Calculated properties

DFT-r2SCAN gives a (100)-oriented slab of KNa2VSe4 (thickness t ≈ 11 Å (ordered-cell indices), Te substitution at the outermost Se sites) a computed lowest direct bandgap of 0.883 eV. mBEEF predicts that a neutral Cd vacancy (site 3 of 4) in MgCd4S3Se2 in P1 (30-atom cell) has a computed widest DOS gap near the Fermi level E_F of 1.562 eV and a computed gap between the highest occupied and lowest unoccupied levels of 0.000 eV.